According to PBEsol, Al2InP2N (Imm2) (remark: doubtful) has a static dielectric constant of 12.8.
According to PET-OMat-S (machine-learned potential), SnAg2CoSe4 (I-4) (remark: not the ground state) has a volume of 26.5 Å³ per atom.
According to LDA, Ga2Sc6N (Fm-3m) (+0.5% equibiaxial strain in (001)) has a density of states within about 0.2 eV of the Fermi level of 0.852 states/eV per atom.
At the r2SCAN level, RhPdSrGe2 (I-4m2) shows a density of states within about 0.2 eV of the Fermi level of 0.632 states/eV per atom, a Drude plasma energy (mean over directions) of 4.333 eV, a Drude plasma energy (in the basal plane) of 4.454 eV, a Drude plasma energy (along c) of 4.080 eV, a resistivity times mean free path, ρλ (mean over directions) of 13.66 10⁻¹⁶ Ω m² and a resistivity times mean free path, ρλ (in the basal plane) of 11.67 10⁻¹⁶ Ω m².
According to r²SCAN+SOC, Ba4P2O (Cmce) (+1% equibiaxial strain in (001)) has an energy relative to the unstrained cell of 1.171 meV/atom and a mean in-plane stress, positive in tension of 0.583 GPa.
According to PET-MAD-S 1.6 (machine-learned potential), Ca3AlGa2Si2NbO14 (C2) (ε_[100] = +1%, uniaxial) has an energy relative to the unstrained cell of 0.423 meV/atom and a uniaxial stress, positive in tension of 1.127 GPa.
At the r2SCAN level, Zn2SiO4 (I-42d) (pressurized to 6 GPa) shows a calculated smallest direct gap of 3.646 eV. Experiment gives Zn2SiO4 (willemite, R-3) at ambient pressure a band gap of 5.4 eV.
According to r2SCAN, ScAlN2 (R-3m) (+2% biaxial strain in the (0001) plane) has a strain normal to the (0001) plane of -0.631 %.